First-principles data

According to DFT-r2SCAN, S(O)–Oᵢ in alpha-quartz SiO₂ (charge +1, C1 symmetry) has a bond length O-S (at the defect) of 1.583 Å and a net spin moment of 1 μB.